(111)-oriented Si slab with each top Si atom singly terminated by H, one impact of a neutral 25 eV Ar atom, incident along the surface normal, on a trajectory passing 1.72 Å from the H atom 1.5 Å above the top and 1.72 Å from the Si atom at the top, substrate at 0 K by r2SCAN molecular dynamics (remark: one trajectory, not a mean) -> maximum depth d_max of Ar below the topmost host atom (negative above it) 4.41 Å, projectile–H distance of closest approach 2.10 Å, projectile–Si distance of closest approach 1.75 Å, energy of the most energetic Si recoil in the target 4.05 eV, energy of the most energetic H recoil in the target 0.83 eV
bare Ru(0001), one impact of a neutral 75 eV Ar atom, incident along the normal, on a line that passes 0.77 Å from Ru at the top and 1.30 Å from Ru 2.0 Å below the top, slab at 0 K by r2SCAN molecular dynamics (remark: one trajectory, not a mean) -> maximum depth d_max of Ar below the topmost host atom (negative above it) -0.41 Å, projectile–Ru distance of closest approach 1.31 Å, energy of the most energetic Ru recoil in the target 26.07 eV
chlorinated monoclinic HfO2(-111), with 2.3 terminal Cl and 6.9 bridging Cl per nm², one impact of a neutral 15 eV Ar atom, incident along the normal, aimed at a point 0.1 Å from the middle of the widest gap between the top atoms, on a line that passes 0.14 Å from O 0.6 Å below the top and 1.89 Å from Hf 0.1 Å below the top, slab at 0 K by r2SCAN molecular dynamics (remark: one trajectory, not a mean) -> maximum depth d_max of Ar below the topmost host atom (negative above it) -0.86 Å, projectile–Cl distance of closest approach 2.34 Å, projectile–Hf distance of closest approach 2.13 Å, projectile–O distance of closest approach 1.97 Å
bare Mo(110) surface, one impact of a neutral 50 eV Ar atom, incidence angle 55° from the surface normal, impact parameters 1.26 and 1.00 Å to two top-layer Mo atoms, slab at 0 K by r2SCAN molecular dynamics (remark: one trajectory, not a mean) -> maximum depth d_max of Ar below the topmost host atom (negative above it) -1.10 Å, projectile–Mo distance of closest approach 1.53 Å, energy of the most energetic Mo recoil in the target 11.56 eV